With rev-vdW-DF2//r2SCAN+rVV10, we obtain for the reaction RuCp2 → Ru(C5H5)* + C5H5* (dissociative adsorption) on clean tungsten (110) surface (1.13 nm² surface cell) (remark: not checked against measurements) an adsorption energy before reaction (negative if bound) of -0.91 eV and a reaction energy (from the separated reactants to the product) of -4.47 eV. With r²SCAN, we obtain for an O vacancy holding one H (charge +1) in amorphous In-Zn oxide (In:Zn = 1:5) (remark: not checked against measurements; a learned potential made the glass; without the cell's charged background, about 0.2 eV higher per unit of positive charge; with the core hole its sign may differ; some sites include a lasting rearrangement of the glass) an initial-state O 1s binding-energy shift (averaged over the O within 4 Å of the defect, relative to the same atoms without it, mean over 6 sites) of 0.01 eV, an initial-state O 1s binding-energy shift (averaged over the O within 4 Å of the defect, relative to the same atoms without it, lowest of 6 sites) of -0.21 eV and an initial-state O 1s binding-energy shift (averaged over the O within 4 Å of the defect, relative to the same atoms without it, highest of 6 sites) of 0.18 eV. Calculations on the first intermediate in the aqueous cleavage of the Si-O bond of Si(CH3)(OH)2-OSiH3 (a cluster model of a low-k organosilicate) by HF with H3O⁺ (3 further explicit waters, etchant at 1 mol/L, its parts already together, associative path; at this point: adduct) with ωB97M-V/SMD//B3LYP-D4 yield a Si-O Wiberg bond order (bond to the leaving group) of 0.70, an intrinsic atomic orbital charge on the central Si of 1.83 e, an intrinsic atomic orbital charge on the leaving O of -1.02 e and a Si-F Wiberg bond order (new bond) of 0.51. With r2SCAN-D4//PBE0-D3(BJ), we obtain for the gas-phase reaction BiF3 + H2O → BiF2(OH) + HF (remark: not checked against measurements; the saddle lies below the separated products; the barrier from the reactants' complex may be much higher) an activation enthalpy at 298 K (one step, from separated reactants) of -5.0 kJ/mol.